Computed values

According to r²SCAN, CrIr4CuGa2 (space group P4/mmm, No. 123) has an electronic density of states N(EF) with SO coupling of 0.33 per eV per atom.
At the r²SCAN level, Sc4Zn2Al5 (space group P2/m) shows a DOS at the Fermi level of 0.64 per eV per atom.